DFT results

compound	symmetry	case	method	result	expt.
WS₂ containing 10^19.87 Nb atoms/cm³, grown at 900 °C and anion richness 1 (0 = anion-poor, 1 = anion-rich)	-	-	HSE06 defect energies with mass action	log10 of the holes per cm³ 18.83; log10 of the solubility per cm³ 20.35; supersaturation -0.394 eV	-
tetragonal Ag1 As1 O1 Th1	No. 129	-	HSE06+D3	calculated least direct gap 0.54 eV; density 10.29 g/cm³	-
MoSe2, doped with 10^18 cm⁻³ Nb, grown at 900 °C with anion share 0.65	-	-	VASP (PBEsol with hybrid band edges)	log10 of the holes per cm³ 17.32; acceptor level 0.147 eV; log10 of the solubility per cm³ 20.56; supersaturation -1.16 eV	-
orthorhombic Li1 O5 P1 Ti1	No. 58	-	r²SCAN	calculated least direct gap 2.41 eV	-
ZnIn2Ga2O7	P63mc	-	r²SCAN	bulk modulus 187 GPa	-
monoclinic K2 Se3 Si1	No. 12	-	r²SCAN	formation energy -1.14 eV/atom	-
hexagonal gold gallium oxide AuGaO₂	No. 194	-	r2SCAN+rVV10	magnetic moment 0.00 μB/atom	-
CdI2-type FeBr₂	-	-	r2SCAN+rVV10	density 4.79 g/cm³; energy above competing phases -63 meV/atom; cohesive energy 3.33 eV/atom	density = 4.636 g/cm³ (C6), cohesive energy = 3.09 eV per atom (heats of formation)
tetragonal beryllium aluminum telluride BeAl₂Te₄	No. 82	-	HSE06+D3	calculated least direct gap 2.26 eV; density 5.01 g/cm³; energy above competing phases -12 meV/atom	-
NaLaBe4N4	P4/mcc	-	r²SCAN	magnetic moment 0.00 μB/atom	-
FER-type SiO2 at 270 K and 3 bar	-	Kr alone	VASP (PBE-TS)	barrier through the crystal 3.89 RT; log10 of the Henry constant in mmol/(g bar) 2.11	-
rhombohedral K1 O3 Sb1	No. 148	-	DD-RSH-CAM	calculated band gap by DD-RSH-CAM 6.50 eV	-